crystal & symmetry & system & theory & remark & result \\
\hline
KBiHf$_2$O$_6$ & Pmm2 & uniaxial strain ε = -1.5% along [010] & SCAN & doubtful & CBM effective mass 1.26 mₑ \\
TaNbCN & R3m & -2% (10-10) biaxial strain & PBE & - & atomic volume 11 A^3/atom \\
Sc$_4$AlN$_5$ & C2/m & - & LDA & - & calculated bandgap 0.0 eV \\
TaNbGe4 & P2 & - & PET-MAD-S 1.6 (machine-learned potential) & without LO-TO splitting & highest phonon wavenumber at q = 0 (without LO–TO splitting) 258 cm-1 \\
TiCo$_2$Bi & Fm-3m & - & LDA & - & E$_f$ 0.0 eV per atom \\
Y$_3$Sc$_2$InN$_6$ & P2/m & uniaxial strain ε = -1.5% along [100] & PBE & - & atomic volume 13 A^3/atom \\
SnTiS$_4$ & P-4m2 & - & LDA & - & calculated bandgap 0.0 eV \\
HfSSe & - & sheet, +0.5% equibiaxial in-plane strain & PBEsol & without LO-TO splitting & highest phonon wavenumber at q = 0 (without LO–TO splitting) 306 cm-1 \\